Computed values

We ran PBEsol on Ta2TiVC4 (space group Pmmm) (-0.8% biaxial strain parallel to (010)) and found that its calculated band gap is 0.00 eV.
We ran HSE06@PBE on Sn3GeSi2N8 (space group Pm) (-3.6% biaxial strain in the (001) plane) and found that its calculated band gap is 2.26 eV.
When a nanosheet of Bi2Te3 is calculated with optB88-vdW, the calculated band gap is 1.04 eV.
We ran HSE06@PBE on a nanosheet of MoTe2 (uniaxial strain of -1.6% in the sheet plane, transverse to the shortest primitive vector) and found that its calculated band gap is 1.64 eV.
When ordered Ga0.5Al0.5N (space group Pmn21) (-2.4% strain applied along the [100] axis) is calculated with HSE06@PBE, the calculated band gap is 3.97 eV.
We ran LDA on La2MnCoSi2 (space group P-4m2) (+2% biaxial strain parallel to (001)) and found that its calculated band gap is 0.00 eV.
When InAl2Sb3 (space group P3m1) is calculated with GW (G0W0 from PBE) (remark: doubtful: the step to a band edge, which was taken from another method's bands, may not hold here), the calculated band gap is 1.20 eV.
When InGaAl2O6 (space group R3) (-3.6% biaxial strain parallel to (0001)) is calculated with PBE+D3(BJ), the calculated band gap is 3.19 eV.
We ran PBEsol on HfNbTiO6 (space group P3m1) and found that its calculated band gap is 0.00 eV.
We ran PBE0 on LiCoF4 (space group P21/c) (-2% uniaxial strain along [100]) (remark: not the ground state) and found that its calculated band gap is 4.74 eV.
When In2GaN3 (space group Cm) is calculated with PBEsol (remark: doubtful: the gap is so narrow that the bands may be crossed or inverted), the calculated band gap is 0.14 eV.
We ran PBE on Cr3Si-type Ti3Pt and found that its calculated band gap is 0.00 eV. When it is measured, the band gap is 0 eV (A15, a metal, no gap).